Simulation summary

elementary step Me-amd_ads + NH3_ads → HMe-amd_ads + NH2_ads on the (10-11) facet of Ru, HMe-amd: N,N'-dimethylacetamidine, Me-amd: N,N'-dimethylacetamidinate by harmonic transition-state theory on rev-vdW-DF2 (remark: this method missed its lab check on barriers; the barrier may be too low, as DFT didn't follow the whole path) => log10 of the forward rate constant in s⁻¹ (200 °C, per site at unit coverages) 2.8, log10 of the forward rate constant in s⁻¹ (300 °C, per site at unit coverages) 4.2, log10 of the forward rate constant in s⁻¹ (400 °C, per site at unit coverages) 5.3, log10 of the backward rate constant in s⁻¹ (300 °C, per site at unit coverages) 6.1
the reaction MoO2(acac)2* + O* → MoO2(acac)* + CH3C(O)2CHC(CH3)O* on Mo(110), acac: acetylacetonate by harmonic transition-state theory on RPBE//rev-vdW-DF2 (remark: the saddle has no imaginary mode on a rigid slab) => log10 of the forward rate constant in s⁻¹ (200 °C, per site at unit coverages) -5.6, log10 of the forward rate constant in s⁻¹ (300 °C, per site at unit coverages) -2.4, log10 of the forward rate constant in s⁻¹ (400 °C, per site at unit coverages) -0.2, log10 of the backward rate constant in s⁻¹ (300 °C, per site at unit coverages) 7.8